Simulation summary

HfO2: polar orthorhombic HfO2 with 1 O, 1 Zr and 1 H added, and 1 Hf removed, in charge state −2, structure f237e5; PBEsol; net change in energy since the start 0.26 eV
Si: the Si(001) surface with 4 Cl added and 2 Si removed, structure 477715; PBEsol; net change in energy since the start 0.12 eV
Al2O3: α-Al2O3 with 1 N added and 3 O removed, in charge state +1, structure eba564; PBEsol; net change in energy since the start -0.10 eV
SiO2: α-quartz with 2 B and 3 O added, in charge state −2, structure 92f4a6; PBEsol; net change in energy since the start -2.33 eV
MgO: MgO with 3 N added, in charge state +1, structure 6f0f87; r²SCAN; net change in energy since the start -0.69 eV
SiC: 4H-SiC with 2 O and 1 H added, structure 18fb96; PBEsol; net change in energy since the start -0.80 eV
C: diamond with 1 N, 2 Si and 1 H added, and 4 C removed, in charge state −1, structure 6617fa; PBEsol; net change in energy since the start 0.24 eV
In2O3: In2O3 with 2 Sn added and 3 In removed, in charge state −1, structure 0ec45e; PBEsol; net change in energy since the start 2.48 eV